Computed values

Formula, Symmetry, System, Method, Remark, Lowest optical phonon frequency at Γ (imaginary shown as negative) [cm^-1]
tetragonal TaFeRh₂, "P4/mmm, no. 123", using the TaRuRh₂ cell parameters, HSE06 hybrid DFT, doubtful, 85.55
monoclinic V₂Ga₃, "C2/m, no. 12", -, HSE12, -, 122.8
Ta6O, C2/m, "+2.4% biaxial strain in the (001) plane, other dimensions held", SevenNet-0 (machine-learned potential), -, 40.17
monoclinic ordered Sn₀.₁₂₅Ge₀.₁₂₅Si₀.₇₅, "Pm, no. 6", shear strain of +2.25% between the [100] and [001] directions, vdW-DF2, -, 58.59